* ZrSiC2 [No. 156], ε_[1-100] = +2%, uniaxial: PBE strain averaged over the two transverse directions -0.464 %
* GdNa3Br6 [No. 146], ε_[0001] = +1.5%, uniaxial: PBE strain averaged over the two transverse directions -0.467 %
* Zr2HfS3Se3 [No. 156], ε_[11-20] = -4.5%, uniaxial: r²SCAN+D3(BJ) strain averaged over the two transverse directions 0.797 %
* 8H-SiC [No. 186], ε_[11-20] = +1.5%, uniaxial: PBE strain averaged over the two transverse directions -0.219 %
* Pb3S2Se [No. 164], ε_[11-20] = -0.75%, uniaxial: PBEsol strain averaged over the two transverse directions 0.253 %
* SnCs4PI3 [No. 187], ε_[0001] = +1%, uniaxial: PBE strain averaged over the two transverse directions -0.232 %
* ZrW5N6 [P-31m], +0.5% uniaxial strain along [1-100]: PBE strain averaged over the two transverse directions -0.144 %
* Ba2ZrTiO6 [P4/mmm], -1.6% uniaxial strain along [001]: PBE strain averaged over the two transverse directions 0.392 %
* NbTiBa2S6 [No. 164], ε_[1-100] = -2.4%, uniaxial: PBEsol strain averaged over the two transverse directions 0.605 %
* CrTiN2 [No. 156], ε_[0001] = -1.5%, uniaxial: PBE strain averaged over the two transverse directions 0.537 %
* VLuS4 [No. 141], ε_[110] = -1%, uniaxial: r2SCAN strain averaged over the two transverse directions 0.401 %
* ordered Cd0.2Zn0.8S [No. 160], ε_[0001] = +1.5%, uniaxial: PBEsol strain averaged over the two transverse directions -0.404 %
* Ta3TiVC5 [I4mm], +1.5% uniaxial strain along [001]: PBE strain averaged over the two transverse directions -0.223 %
* Pb7S4Se3 [No. 166], ε_[0001] = +2.25%, uniaxial: PBE strain averaged over the two transverse directions -0.728 %
* ferroelectric TaLiO3, ε_[11-20] = -1.5%, uniaxial: PBE strain averaged over the two transverse directions 0.314 %
* ordered Sc0.5In0.5N [No. 166], ε_[1-100] = +4.5%, uniaxial: PBE strain averaged over the two transverse directions -0.901 %
* Ti2PbSrO6 [No. 123], ε_[001] = -2%, uniaxial: PBE strain averaged over the two transverse directions 0.558 %
* pre-perovskite TiPbO3 [No. 87], ε_[001] = -1%, uniaxial: PBE strain averaged over the two transverse directions 0.480 %
* BAl5N5P [P3m1], +1.6% uniaxial strain along [0001]: LDA strain averaged over the two transverse directions -0.276 %
* Cu3Pt2Co3 [No. 115], ε_[001] = +1.5%, uniaxial: PBEsol strain averaged over the two transverse directions -0.588 %
* Cd5S2SeTe2 [No. 160], ε_[0001] = -0.75%, uniaxial: r2SCAN strain averaged over the two transverse directions 0.229 %
* CuBa2HgO4 [No. 123], ε_[100] = +1%, uniaxial: PBEsol (remark: doubtful) strain averaged over the two transverse directions -0.323 %
* GaAl2B2N5 [R3m], -1.2% uniaxial strain along [0001]: PBE strain averaged over the two transverse directions 0.214 %
* Co2Ir [No. 164], ε_[0001] = -1.2%, uniaxial: PBEsol (remark: not the ground state) strain averaged over the two transverse directions 0.229 %
* NaLiTaNbO6 [R3], -0.5% uniaxial strain along [1-100]: PBE strain averaged over the two transverse directions 0.117 %
* FeZr6Te2 [No. 189], ε_[1-100] = -3%, uniaxial: PBEsol (remark: doubtful) strain averaged over the two transverse directions 0.956 %
* AlInCu2O4 [No. 187], ε_[0001] = -1%, uniaxial: PBEsol strain averaged over the two transverse directions 0.407 %
* Ni5PtFe6 [No. 123], ε_[110] = +0.8%, uniaxial: PBE strain averaged over the two transverse directions -0.299 %
* ordered Bi2S1.5Te1.5 [No. 160], ε_[1-100] = +2%, uniaxial: PBE+D3(BJ) strain averaged over the two transverse directions -0.673 %
* Al2CS [R3m], -0.5% uniaxial strain along [1-100]: PBE strain averaged over the two transverse directions 0.113 %
* Zn4CdSSe4 [No. 160], ε_[0001] = -1.5%, uniaxial: PBE strain averaged over the two transverse directions 0.404 %
* AuCuSn2 [P-3m1], -1.5% uniaxial strain along [0001]: PBEsol strain averaged over the two transverse directions 0.436 %